At the r2SCAN+rVV10 level, the etch step (*O)SiF3 + CF4(g) → *OCF3 + SiF4(g) (CF4 breaking the last Si-O back bond; once the site has reacted with 1 HF) on α-quartz SiO2(0001) with 9.7 geminal silanols per nm² (1.44 nm² cell) shows a vacuum-aligned HOMO level of the starting slab of -8.18 eV, an E$_{LUMO}$ (slab, before reaction, vs. vacuum) of -1.93 eV, a vacuum-aligned highest occupied level of the product slab, free of gaseous products of -8.04 eV and a lowest unoccupied eigenvalue of the reacted slab, referenced to the vacuum level, with no gas-phase products present of -1.77 eV.
According to r2SCAN+rVV10, the etch step (*Si)3SiBr + Br2(g) → (*Si)2SiBr2 + *SiBr (Br2 breaking the Si-Si back bond) on Si(111) with a single hydrogen atom chemisorbed on each first-layer silicon atom (simulation box with 1.15 nm² in-plane area) (remark: its k-points omit Γ, so the gap may be too wide) has a vacuum-aligned HOMO level of the starting slab of -5.25 eV and an E$_{LUMO}$ (slab, before reaction, vs. vacuum) of -3.82 eV.